According to DFT (r2SCAN), Ba3HfSn2O9 (space group P-3m1, #164) has an E(VB) − E(VB−1) of 0.00 eV.

According to DFT (r2SCAN), SrAg4Si2 (space group Cmmm) has a reflectivity (450 nm) of 50 %, a reflectivity (550 nm) of 52 %, a reflectivity (633 nm) of 53 % and a reflectivity (650 nm) of 53 %.

At the r²SCAN+rVV10 level, C6H10EuN3O11P2 (space group C2/c) shows a phosphorus 3p occupation number per atom of 1.3, a band center ε_3p − E_VBM of occupied P states of -5.25 eV, an oxygen 2p occupation number per atom of 4.8, a band center ε_2p − E_VBM of occupied O states of -3.03 eV, a nitrogen 2p occupation number per atom of 2.6 and a band center ε_2p − E_VBM of occupied N states of -5.47 eV.

According to DFT (r2SCAN), Mg2ScNb3N6 (space group C2/m) has a σ_abs/V for a small spherical nanoparticle in water at λ = 400–700 nm of 22 μm²/μm³ and a σ_abs/V for a small spherical nanoparticle in water at λ = 700–1350 nm of 8.6 μm²/μm³.

At the r²SCAN+U level, NiCoGeO4 (space group P4_122, #91) shows an electron band mass of 0.38 m_e.

According to DFT (r2SCAN), CeBi2Cu2O4S2 (space group I4/mmm, #139) has a first-neighbor distance r(Bi–O) of 2.29 angstrom, a first-neighbor distance r(Ce–O) of 2.38 angstrom and a first-neighbor distance r(Cu–S) of 2.38 angstrom.

At the DFT (r2SCAN) level, Fe4Pt5Ag (space group P4/mmm, #123) shows a stiffness coefficient c11 of 340 GPa, a stiffness coefficient c12 of 99.7 GPa, a stiffness coefficient c13 of 164 GPa, a stiffness coefficient c33 of 274 GPa, a stiffness coefficient c44 of 83.6 GPa and a stiffness coefficient c66 of 40.7 GPa.

According to DFT (r2SCAN), ordered MgRuSn0.5Ge0.5 (space group P4mm, #99) has a DOS(EF) of 0.35 per eV per atom.

At the r²SCAN+rVV10 level, Tl2Mn2TiTe6 (space group C2/m, #12) shows a N(EF) including spin-orbit coupling of 0.43 per eV per atom.

At the DFT (r2SCAN) level, Sc4Pd5Pt4 (space group I4/m) shows a DOS(EF) of 0.41 per eV per atom.

According to DFT (r2SCAN), SrZn2GaSi (space group Imm2, #44) has an abs(CQ) for Ga of 24.1 MHz, a highest NQR transition frequency for Ga of 12.2 MHz, a Vzz(Si) of 1.11 ×10²¹ V/m² and a silicon electric field gradient (EFG) asymmetry parameter of 0.21.

At the r²SCAN shifted to the HSE06 gap level, dolomite-type SrSn(BO3)2 shows a RI (long-wavelength limit) of 1.70, a high-frequency dielectric constant of 2.90, a RI at 589 nm of 1.72, a long-wavelength birefringence of 0.068, a birefringence Δn at 589 nm of 0.072 and an Abbe coefficient of 61.